Calculated properties

According to MACE-MPA-0 (machine-learned potential), tetragonal HfMoZr [I4mm, No. 107] has a formation energy of 0.00 eV/atom.

At the MACE-MPA-0 (machine-learned potential) level, monoclinic Ba2HIO [C2/m, No. 12] shows a formation energy of -1.88 eV/atom.

According to hybrid DFT (HSE06), hexagonal Al2Fe3Si [P6_3/mmc, No. 194] (remark: doubtful: it includes the strain energy of another functional's geometry) has a formation energy of -0.16 eV/atom.

At the DFT (PBEsol) level, Ba3Mg4Au4 [Immm] shows a formation energy of -0.57 eV/atom.

At the r2SCAN+SOC level, L12 Cu3Pd (remark: doubtful: it includes the strain energy of another functional's geometry) shows a formation energy of -0.10 eV/atom.

According to SevenNet-l3i5 (machine-learned potential), Zr2PdAl2 [P4/mbm] has a formation energy of -0.58 eV/atom.

According to hybrid DFT (HSE06), rhombohedral Al9NiPt5 [R3, No. 146] has a formation energy of -1.07 eV/atom.

At the DFT (PBEsol) level, tetragonal In2SbTe [P4/mmm, No. 123] shows a formation energy of -0.16 eV/atom.

According to AM05, hexagonal GeNb3Si2Zr3 [P-62m, No. 189] (remark: doubtful: it includes the strain energy of another functional's geometry) has a formation energy of -0.53 eV/atom.

At the r2SCAN+D3(BJ) level, orthorhombic NbO4Ti [Pmma, No. 51] (remark: doubtful: it includes the strain energy of another functional's geometry) shows a formation energy of -2.88 eV/atom.

At the DFT (PBEsol) level, tetragonal Ag4Ge3Si5Zr4 [I-42m, No. 121] shows a formation energy of -0.45 eV/atom.

At the DFT (PBEsol) level, orthorhombic Au2CuSn3 [Cmcm, No. 63] shows a formation energy of -0.14 eV/atom.

At the MS-PBEl level, monoclinic Cu7Ni3 [C2/m, No. 12] (remark: doubtful: it includes the strain energy of another functional's geometry) shows a formation energy of 0.04 eV/atom.

At the hybrid DFT (HSE06) level, FeSi2 [Cmce] (remark: doubtful: it includes the strain energy of another functional's geometry) shows a formation energy of -0.07 eV/atom. In the lab, FeSi2 (Cmce) shows a formation enthalpy of -18.6 kcal/mol (298 K).

According to vdW-DF3-opt1, orthorhombic Cd3HgS2Se2 [Amm2, No. 38] (remark: doubtful: it includes the strain energy of another functional's geometry) has a formation energy of -0.53 eV/atom.

At the DFT (r2SCAN) level, orthorhombic Au3Cu2Pd3 [Immm, No. 71] shows a formation energy of -0.14 eV/atom.

At the SevenNet-l3i5+D3(BJ) (machine-learned potential) level, monoclinic As5Ga4In6P3Sb2 [Cm, No. 8] shows a formation energy of -0.16 eV/atom.

According to DFT (PBEsol), orthorhombic Ir5Mn [Cmmm, No. 65] has a formation energy of -0.10 eV/atom.

At the PET-OMat-S (machine-learned potential) level, trigonal Ga2In2PSb3 [P3m1, No. 156] shows a formation energy of -0.13 eV/atom.

According to DFT (PBEsol), monoclinic Al5Cd7Mn2 [C2, No. 5] has a formation energy of 0.10 eV/atom.

At the hybrid DFT (HSE06) level, tetragonal CuPt14Ta [P4/mmm, No. 123] shows a formation energy of -0.30 eV/atom.

According to WC, Y4Co3Ga [Pmm2] (remark: doubtful: it includes the strain energy of another functional's geometry) has a formation energy of -0.28 eV/atom.

At the DFT (PBEsol) level, Sr2Zn3O5 [Immm] shows a formation energy of -1.94 eV/atom.

According to DFT (LDA), Rb3RhCl5F [Cm] (remark: doubtful: it includes the strain energy of another functional's geometry) has a formation energy of -1.75 eV/atom.